Within rVV10, C4H8N10O8 (space group P-1) (+1.6% biaxial strain in the (010) plane, other dimensions held) is found to have a ΔE vs. the undeformed cell of 0.726 meV atom⁻¹ and a mean in-plane stress σ_∥ (positive = tensile) of 0.719 GPa.

CrCu2 (space group I4/mmm, no. 139) (fixed CrAu2 cell) was studied in PBEsol+SOC, where its DOS within ~0.4 eV of E_F equals 0.582 states/eV per atom, its largest local spin magnetic moment μ_spin equals 3.508 μ_B and its magnitude of the largest atomic orbital magnetic moment equals 0.023 μ_B.

Mg2HfAsO6 (space group R3, no. 146) was studied in r2SCAN meta-GGA (remark: doubtful: the average over energy may be far from the value at the Fermi level itself, and can even change the other way), where its DOS within ~0.2 eV of E_F equals 0.359 states/eV per atom.

LiNbIrAl (space group F-43m, no. 216) was studied in optPBE-vdW, where its cell volume per atom equals 14.7 Å^3/atom.

CsTlCu2Br4 (space group I222, no. 23) was studied in r2SCAN meta-GGA, where its theoretical lowest direct bandgap equals 2.992 eV.

ordered Mg0.75Hg0.25S (space group Pmm2, no. 25) was studied in M11-L (remark: doubtful), where its harmonic mean of the directional hole effective masses equals 1.055 m₀.

Within SevenNet-l3i5 (machine-learned potential), PbNb6O16 (space group Amm2, no. 38) is found to have a cell volume per atom of 13.6 Å^3/atom.

ordered In0.2Ga0.8P0.6Sb0.4 (space group Imm2, no. 44) was studied in HSE06 hybrid DFT, where its theoretical lowest direct bandgap equals 0.773 eV.

NiBi2O6 (space group Pnnm) was studied in r2SCAN meta-GGA, where its R(589 nm) equals 20.49 %, its refractive index at 589 nm equals 2.301, its imaginary refractive index (589 nm) equals 0.824, its refractive index at 193 nm equals 1.571 and its imaginary refractive index (193 nm) equals 0.965.

Within rev-vdW-DF2, La6SiC2I6 (space group C2/m, no. 12) is found to have a cell volume per atom of 32.9 Å^3/atom.

HfS3 (space group P21/m, no. 11) (-3% [100] uniaxial strain) was studied in rev-vdW-DF2, where its average electron effective mass equals 0.64 m₀.

BeZnSi2P4 (space group C2, no. 5) was studied in DFT (PBEsol), where its cell volume per atom equals 17.6 Å^3/atom.

Within r2SCAN+D3(BJ), C14H4Br10 (space group P-1, no. 2) (1 GPa) is found to have a harmonic mean of the directional hole effective masses of 1.927 m₀.

BaFeSeO6 (space group P312, no. 149) was studied in r2SCAN meta-GGA, where its polycrystalline shear modulus in the Voigt-Reuss-Hill approximation equals 51.20 GPa, its VRH-averaged elastic modulus E equals 133.7 GPa, its elastic stiffness c11 equals 238.5 GPa, its elastic stiffness c12 equals 101.8 GPa, its elastic stiffness c13 equals 59.50 GPa and its elastic stiffness c33 equals 153.2 GPa.

Within HSE06+D3, GaAl2S3 (space group C2/m) is found to have a theoretical lowest direct bandgap of 2.986 eV.

V2Pt2Se7Te (space group P3m1) (spins ferromagnetic) was studied in rVV10, where its cell volume per atom equals 22.6 Å^3/atom.

BeZn3TeS3 (space group Ima2) was studied in r2SCAN meta-GGA, where its mass per unit volume equals 4.390 g/cm^3, its average nearest-neighbor distance ⟨d_NN⟩ equals 2.269 Å, its a-axis lattice constant equals 7.705 Å, its cell length b equals 7.742 Å and its lattice parameter c equals 10.88 Å.

Within r2SCAN meta-GGA, Fr3RbCu4 (space group Pmmm, no. 47) is found to have a bulk modulus B of 9 GPa.

Within r2SCAN+SOC, CuFeS2 (space group P-4m2, no. 115) (remark: doubtful) is found to have a DOS within ~0.2 eV of E_F of 0.873 states/eV per atom.

Within DFT (PBEsol), FeCo3Pt (space group P21/m) (-0.75% biaxial strain in the (001) plane) is found to have a longest center-to-vertex distance in the Co coordination polyhedron of 2.733 Å and an ε_⊥ (normal to the (001) plane) of 0.786 %.

RuPt (space group Pmma, no. 51) was studied in RPA@PBEsol (remark: doubtful: it includes the strain energy of another functional's geometry), where its formation energy equals 0.06 eV atom⁻¹.

Within HSE06+D3, Zr2IClBr4 (space group Cm) (Cm order with 67% unlike pairs) is found to have a mass per unit volume of 4.005 g/cm^3, an average nearest-neighbor distance ⟨d_NN⟩ of 2.666 Å, an a-axis lattice constant of 14.69 Å, a cell length b of 12.05 Å, a lattice parameter c of 9.496 Å and an angle between the a and c axes of the conventional cell of 100.5 °.

BaCu4Se3 (space group Cmcm) (-1.5% biaxial strain in the (100) plane) was studied in DFT (PBEsol), where its DOS within ~0.4 eV of E_F equals 0.083 states/eV per atom, its ΔE vs. the undeformed cell equals 2.953 meV atom⁻¹ and its mean in-plane stress σ_∥ (positive = tensile) equals -1.616 GPa.

perovskite MgGeO3 (space group Pnma) was studied in DFT (PBEsol), where its average electron effective mass equals 0.38 m₀.